First-principles data

interstitial O near the interface of amorphous HfO2 on amorphous In3GaZn2O8, 5.4 Å into the amorphous In3GaZn2O8 from interface 2, bonded to 2 O at charge +2, bonded to 2 In + 1 Zn at charge -2
functional: TASK
remark: one site in one model; shallow levels aren't counted; includes a wider rearrangement of the stack; the defect moves or rebonds away from this site; its depth differs with its charge
stable charge state at the a-In₃GaZn₂O₈ VBM: 0.00 e
stable charge state with the Fermi level at the conduction band minimum of a-In₃GaZn₂O₈: -2 e